crystal & symmetry & theory & result \\
\hline
TaSn2 & P6222 & LDA & density of states N(E) averaged over approximately E$_F$ ± 0.2 eV 0.509 states/eV per atom \\
tetragonal Fe$_4$Rh & I4/m & WC & density of states N(E) averaged over approximately E$_F$ ± 0.2 eV 0.922 states/eV per atom; near-E$_F$ spin polarization 12.24 %; maximum atom-resolved spin moment 2.522 μB \\